Relaxed structures from a DFT study of the aqueous cleavage of the Si-Si bond of Si(OH)3-SiH2F (a cluster model of silicon) by HF; 3 further explicit waters

They can include metastable forms and fragments. Learned potentials proposed many of the starting structures.

The reactants' complex (2 F, 12 H, 6 O and 2 Si atoms, singlet), relaxed in B3LYP-D4 in a continuum of water:
22
pbc="F F F"
O -0.614 0.367 -1.341
Si -1.043 0.854 0.155
O -1.487 -0.352 1.162
O 0.282 1.671 0.743
Si -2.907 2.265 -0.03
F -2.587 3.398 -1.173
F 0.355 -1.959 2.151
O 1.978 -1.92 0.442
O 2.818 0.605 0.409
O 0.473 -2.079 -1.827
H -0.227 -0.528 -1.516
H -0.816 -0.963 1.563
H 0.231 2.05 1.636
H -4.129 1.556 -0.481
H -3.198 3.01 1.219
H 1.124 -1.951 1.364
H 2.348 -0.989 0.404
H 1.484 -2.041 -0.408
H 1.953 1.071 0.482
H 3.187 0.885 -0.444
H -0.172 -2.804 -1.838
H 0.947 -2.145 -2.672

The products' complex (2 F, 12 H, 6 O and 2 Si atoms, singlet), relaxed in B3LYP-D4 in a continuum of water:
22
pbc="F F F"
O 0.703 -0.848 -0.622
Si 1.911 0.034 0.014
O 1.658 0.547 1.519
O 3.299 -0.81 0.076
Si -0.76 -2.375 0.899
F -1.685 -3.354 1.855
F 2.103 1.304 -0.968
O -1.32 2.512 -0.503
O -0.651 1.713 2.012
O -1.101 0.294 -2.201
H 0.055 -0.43 -1.254
H 0.781 0.985 1.743
H 3.609 -1.276 -0.715
H -0.938 -2.94 -0.451
H 0.595 -2.529 1.458
H -0.672 3.164 -0.812
H -1.247 1.763 -1.135
H -0.939 2.006 1.108
H -1.359 -1.043 1.09
H -1.298 1.041 2.276
H -0.824 0.469 -3.115
H -1.918 -0.226 -2.275

An intermediate (2 F, 12 H, 6 O and 2 Si atoms, singlet), relaxed in B3LYP-D4 in a continuum of water:
22
pbc="F F F"
O 1.223 0.213 0.358
Si 0.02 0.862 -0.78
O -0.148 -0.684 -1.433
O -1.032 1.285 0.476
Si 1.421 2.463 -1.759
F 2.921 2.542 -1.071
F -1.136 1.497 -1.971
O -0.001 -3.115 -0.202
O -1.557 -0.388 2.572
O 0.564 -1.672 1.856
H 1.681 0.887 0.883
H -0.772 -0.713 -2.173
H -1.835 1.732 0.169
H 1.679 2.184 -3.197
H 0.89 3.849 -1.659
H 0.908 -0.869 1.25
H -0.876 -3.533 -0.219
H -0.092 -2.283 -0.734
H -1.455 0.254 1.823
H -2.4 -0.84 2.415
H 0.305 -2.372 1.161
H -0.308 -1.299 2.233

An intermediate (2 F, 12 H, 6 O and 2 Si atoms, singlet), relaxed in B3LYP-D4 in a continuum of water:
22
pbc="F F F"
O 2.318 0.656 0.368
Si 2.08 -0.579 -0.649
O 1.297 -0.235 -2.012
O 1.386 -1.798 0.208
Si -1.869 -0.787 -2.137
F -2.681 -0.067 -0.758
F 3.562 -1.061 -1.061
O 0.344 2.523 0.568
O -1.472 0.811 1.34
O -0.258 -1.166 2.3
H 1.631 1.362 0.445
H 0.277 -0.41 -2.073
H 1.089 -2.597 -0.256
H -2.48 -2.176 -2.005
H -2.832 -0.275 -3.2
H -1.951 0.481 0.525
H 0.503 3.245 1.199
H 0.14 2.956 -0.278
H -0.794 1.5 1.039
H -0.953 -0.001 1.759
H 0.383 -1.454 1.606
H 0.279 -0.931 3.074

An intermediate (2 F, 12 H, 6 O and 2 Si atoms, singlet), relaxed in B3LYP-D4 in a continuum of water:
22
pbc="F F F"
O 0.396 0.881 -0.606
Si 0.462 0.393 1.226
O -1.019 1.166 1.383
O 1.867 1.287 1.28
Si 0.518 -1.906 0.795
F 0.466 -2.269 -0.811
F 0.526 -0.018 2.907
O -3.289 0.519 -0.08
O 2.636 0.455 -1.94
O -1.538 -0.119 -2.046
H 1.253 0.733 -1.11
H -1.357 1.149 2.292
H 2.311 1.268 2.141
H 1.765 -2.541 1.296
H -0.64 -2.621 1.391
H -0.35 0.498 -1.177
H -3.804 1.32 -0.262
H -2.525 0.821 0.466
H 2.632 -0.442 -2.31
H 3.399 0.47 -1.341
H -1.415 -1.081 -2.068
H -2.294 0.038 -1.424
